[r2SCAN with half a core hole] a-InGaZnO₄, O atom (of a hydroxyl; neighbours In at 2.12 Å (which has 6 O), In at 2.13 Å (6 O); H at 0.963 Å; 0.96 Å from the defect) at interstitial H (charge +1; as a hydroxyl; nearest metals In at 2.6 Å, In at 2.7 Å, Ga at 3.0 Å, Ga at 3.0 Å and Zn at 3.4 Å) (remark: such values missed their lab check; a learned potential made the glass): O K-edge NEXAFS onset shift referenced to the same atom without the defect = 1.88 eV, change in oxygen K-edge X-ray absorption centroid energy from that of the same atom without the defect = 1.47 eV
[r2SCAN ΔSCF] amorphous GaZnO_x (Ga/Zn = 1/5), O atom (of a hydroxyl; neighbours Zn at 2.02 Å (which has 4 O), Zn at 2.08 Å (4 O), Zn at 2.15 Å (4 O); H at 0.973 Å; 0.97 Å from the defect) at interstitial H (charge -1; as a hydroxyl; nearest metals Zn at 2.4 Å, Zn at 2.4 Å, Zn at 2.4 Å, Ga at 2.9 Å and Zn at 2.9 Å) (remark: a learned potential made the glass; metals trap two of the electrons, and in HSE06 such forms are almost never as stable as charge +1; without the cell's charged background, about 0.2 eV higher per unit of positive charge): core-electron binding energy shift ΔCEBE of O 1s from the O mean in the defect-free film = 1.95 eV
[r²SCAN] ZnO (P63mc) with Hf on 2.78% of the Zn sites (1.2×10²¹ cm⁻³), periodic array of neutral dopants, at the undoped r2SCAN lattice, no spin-orbit coupling (remark: the same calculation in HSE06 missed its lab check): calculated bandgap shift of the undoped host with the same number of added electrons and a uniform compensating background = -0.050 eV, upward shift of the absorption onset energy (pristine host, same electron density, uniform neutralising background) = 1.854 eV, electron optical mass in the jellium-doped pure host at equal carrier density = 0.565 m₀, unscreened plasma energy ħω_p of the undoped host at the same electron density in jellium = 2.40 eV
[r2SCAN+rVV10] hydroxylated m-HfO₂(-111) (per nm²: 2.3 terminal OH, 2.3 μ-OH, 2.3 H₂O), band of the bend of OH bonded to Hf (3 modes per cell), simulation cell of 1.3 nm² (remark: not checked against measurements): surface-normal component of the infrared intensity per cell = 36 km/mol
[r²SCAN] Co diffusion along the Σ5(210)[001] symmetric tilt GB in bcc Nb (remark: this method missed its lab check): ΔE_sub of Co relative to the most stable Co state there = 0.21 eV, energy of substitutional Co paired with an Nb-site vacancy, relative to the lowest-energy Co state there = 0.92 eV, excess energy of interstitial or interstitialcy Co over the most favorable Co state there = 0.00 eV
[r2SCAN + Boltzmann transport] Zr₂Al (space group I4/mcm) (remark: this method missed its lab check; the mean free path is too short for Boltzmann transport to be reliable): phonon-limited electrical resistivity along a at 373 K = 66.9 micro-ohm cm, c-axis phonon-limited resistivity at 373 K = 41.4 micro-ohm cm, orientationally averaged phonon-limited resistivity at 373 K = 55.5 micro-ohm cm
[RPBE] interstitial O at the Σ5 (310)[001] symmetric tilt grain boundary in fluorite NiSi₂, A = 0.92 nm² per solute (remark: not checked against measurements; the fracture surfaces are metastable; the cut leaves faces that lie above the crystal's plain ones): change in Griffith work of interfacial separation per solute atom (Rice-Wang, negative if embrittling), solute at the energetically preferred site on either fracture surface = -1.02 eV
[rev-vdW-DF2] adsorbed Ti(NH₂)I on N/Ti-terminated TiN(100): Bader net charge Q_ads = -0.05 e, work-function difference between the surface with and without the adsorbate, one adsorbate per 1.07 nm² = 0.35 eV, highest harmonic vibrational frequency of the adsorbate = 3438 cm⁻¹
[PBEsol on rescaled r2SCAN geometries] Rh (space group Fm-3m), isolated 1.1 nm thick (111) slab, 5-atomic-layer slab, ordered F adsorption on the top side at a coverage of 8 × 10¹⁴ atoms/cm², conduction along [10-1] at 300 K (remark: not checked against measurements): ballistic conductance per unit width G/W = 21.4 G₀/nm, ballistic electrical conductance divided by cross-section area = 1.52 ×10¹⁵ S/m², ballistic G/A as a fraction of the bulk value = 0.652, bulk-normalized conductivity (CRTA, same τ as bulk) = 0.465
[r2SCAN+rVV10] clean Si(001)-2×1, reaction SbH3(g) → SbH2* + H* (dissociative adsorption; SbH2 goes to the Si atom and H to the Ge atom) at the two atoms of one dimer (bare Si and bare Ge), 2.36 nm² cell: zero-point vibrational contribution to the activation energy out of the adsorbed precursor state = -0.07 eV, ZPE(TS) − ZPE(separated reactants) = -0.01 eV, zero-point energy correction to the adsorption energy before reaction = 0.06 eV, ΔZPE of reaction (separated reactants → product) = 0.07 eV
[r2SCAN ΔSCF on r2SCAN+rVV10 geometries] (101) surface of α-cristobalite SiO₂ with Si-CH₃ groups at a coverage of 4.9 nm⁻², surface C atom (bonded to 3 H, and to F of the adsorbate; 1.1 Å above the adsorbate-free surface's top heavy atom) beside reacted ClF3 (split into ClF (with no bond to the surface), CH3F (with CH3 from the slab, with no bond to the surface) and F (on Si)), surface coverage 0.61 nm⁻² (remark: its lab check passed, but had no case like this; other products may be lower): C 1s binding energy (referenced to the vacuum level of the adsorbate-free surface, calibrated to one measured line) = 292.05 eV
[ωB97M-V/SMD//B3LYP-D4] the aqueous cleavage of the B-N bond of B(OH)2-NHBH2 (a cluster model of boron nitride) by HF with H3O⁺, 3 further explicit waters, etchant at 1 mol/L, its parts already together, an alternative to the lowest path found, associative path (remark: this method missed its lab check): largest free energy barrier at 25 °C measured from the reactants or any preceding minimum = 61.1 kJ mol⁻¹
[transition-state theory on r2SCAN+rVV10] amorphous sp²-bonded BN, reaction B-N + H2 → B-H + H-N of one molecule with one B-N bond, at one 1.51 Å bond picked for a low transition state and for a low product, with the attacked B bonded to 3 N, and the leaving N to 3 B at angles of 105° and 135° to the bond (remark: not checked against measurements; the glass is a bond-switching model; may be several orders of magnitude too high; the highest of 3 saddles; no tunnelling or back reaction): common logarithm of the rate constant in s⁻¹ at T = 25 °C, given a molecule neighboring the bond = -4.1, log₁₀ k_eff (effective rate per bond in s⁻¹, equilibrium with 1 bar gas, 25 °C) = -12.6
[ωB97M-V//ωB97X-D3(BJ)] gas-phase dissociation SiH2(PMe3)⁺ → SiH2 + PMe3⁺ (remark: not checked against measurements): D(0 K) = 2.68 eV
[r²SCAN] tetragonal perovskite BaTiO₃, Zn_Ba (remark: the perfect host is probably unstable at 0 K): dNN(Zn–O) at q = +1 = 1.92 Å, Zn off-site displacement, q = +1 = 1.33 Å, dNN(Zn–O) at q = 0 = 2.03 Å, Zn off-site displacement, q = 0 = 1.13 Å
[r2SCAN-D4//ωB97X-D3(BJ)] gas-phase dissociative electron attachment e⁻ + SiMe(NH2) → SiMe + NH2⁻ (remark: not checked against measurements): thermochemical reaction threshold ΔE(0 K) = 3.79 eV
[rev-vdW-DF2//r2SCAN+rVV10] bare monoclinic ZrO2(-111), etch step PF3(g) → F (on 1 Zr) + PF2 (on 1 O and 2 Zr) (PF3 breaking its P-F bond), 1.33 nm² cell (remark: not checked against measurements; the path starts from an adduct; the saddle covers only a later part of the step): Ea (from the adsorbed state) = 0.05 eV, ΔE‡ measured from the separated reactants = -1.21 eV, overall energy barrier (largest rise from any state to a later one) = 0.05 eV
[r²SCAN] amorphous InZnO_x (In/Zn = 1/3), Zn atom (bonded to 4 O at 1.90 to 2.04 Å) (the lower in coupling of 2 such), undefected host, quenched structure no. 2 (remark: such values missed their lab check; a learned potential made the glass): ⁶⁷Zn quadrupolar coupling constant C_Q = 18.1 MHz, electric field gradient asymmetry parameter = 0.67
[optB88-vdW//rev-vdW-DF2] atomic O adsorbed on Mo(111) (remark: the same calculation in rev-vdW-DF2 missed its lab check): E_f (vs. H₂O(g), H₂(g)) = -1.39 eV
[transition-state theory on r2SCAN+rVV10] adsorbate-free amorphous Al₂O₃, MoOCl4 adsorbed, 1.11 nm² slab cell, gas phase at 10 Pa (remark: one patch of a glass that a learned potential made; the adsorbed molecule has a nearly broken bond): log10 θeq of the intact molecule at 250 °C, neglecting reactions = 0.0
[PBE0-D3(BJ)//ωB97X-D3(BJ)] gas-phase ion-pair formation e⁻ + In(MeCp) → In⁺ + MeCp⁻ + e⁻ (remark: not checked against measurements): thermochemical reaction threshold ΔE(0 K) = 7.27 eV
[r2SCAN+rVV10] bare tungsten(110), (cyclopentadienyl)tris(dimethylamido)hafnium adsorbed on a full inhibitor layer of hexanethiol (bound by HexSH → C6H13S* + ½ H2; 6.1 per nm²), less one molecule per cell,, supercell area of 1.48 nm² (remark: not checked against measurements; the reference layer relaxed to a lower form): molecular adsorption energy, E(surface + molecule) − E(surface) − E(molecule) = -0.77 eV
[r2SCAN+rVV10//rev-vdW-DF2] the reaction N2H4* → NH2NH* + H* on N-terminated ε-TaN(10-11) (remark: the same calculation in rev-vdW-DF2 missed its lab check): activation energy from the adsorbed reactant = 0.54 eV, transition-state energy referenced to the vapour-phase reactant = -1.70 eV
[r²SCAN] Si at the Σ3(112)[1-10] symmetric tilt GB in fcc Al, solute coverage of 1.28 nm⁻² (remark: this method missed its lab check): impurity segregation energy at its preferred segregation site, relative to its preferred site in bulk aluminum (negative if bound) = -0.22 eV